Computed values

[r2SCAN meta-GGA] FeSi-type RuSi [P213], I on Si's site: number of unpaired electrons in the +3 charge state = 0.0, number of unpaired electrons in the +2 charge state = 1, local magnetic moment on the I atom in charge state +2, within its PAW sphere = 0.01 μB
[r2SCAN meta-GGA] MgAl2O4 spinel [Fd-3m], As(i) defect (remark: the spin is unsure; a lower state may be missing; the guest may have taken a host atom's site): number of unpaired electrons in the -3 charge state = 0.0
[r2SCAN meta-GGA] HfZrO4 [P-1], Ta(i) defect, atomically ordered alloy (remark: the spin is unsure; a lower state may be missing): number of unpaired electrons in the +5 charge state = 0.0, number of unpaired electrons in the +4 charge state = 1, number of unpaired electrons in the +2 charge state = 1, number of unpaired electrons in the +1 charge state = 0.0, local magnetic moment on the Ta atom in charge state +4, within its PAW sphere = 0.44 μB, local magnetic moment on the Ta atom in charge state +2, within its PAW sphere = 0.40 μB
[r2SCAN+rVV10] 2H-MoSe2, Sb(Mo) defect (remark: the spin is unsure): number of unpaired electrons in the +1 charge state = 2, number of unpaired electrons in the 0 charge state = 1, number of unpaired electrons in the -1 charge state = 0.0, number of unpaired electrons in the -2 charge state = 1, local magnetic moment on the Sb atom in charge state +1, within its PAW sphere = 0.00 μB, local magnetic moment on the Sb atom in charge state 0, within its PAW sphere = 0.00 μB
[r2SCAN meta-GGA] ScAl7N8 [Cm], Zn(Sc) defect, atomically ordered alloy: number of unpaired electrons in the 0 charge state = 1, number of unpaired electrons in the -1 charge state = 0.0
[r2SCAN meta-GGA] anosovite-type Ta3N5, Zn(Ta) defect, site 8f (6 × N, mean bond length 2.09 Å): number of unpaired electrons in the +1 charge state = 0.0, number of unpaired electrons in the 0 charge state = 1, number of unpaired electrons in the -1 charge state = 0.0, number of unpaired electrons in the -3 charge state = 0.0
[r2SCAN meta-GGA] c-BAs, Cl(i) defect (remark: the spin is unsure; a lower state may be missing): number of unpaired electrons in the +1 charge state = 0.0, number of unpaired electrons in the 0 charge state = 1, number of unpaired electrons in the -1 charge state = 0.0
[r2SCAN meta-GGA] Si2ON2 [Cmc21], interstitial Pd (remark: the spin is unsure; a lower state may be missing): number of unpaired electrons in the +1 charge state = 1, number of unpaired electrons in the 0 charge state = 0.0, number of unpaired electrons in the -2 charge state = 0.0, local magnetic moment on the Pd atom in charge state +1, within its PAW sphere = 0.75 μB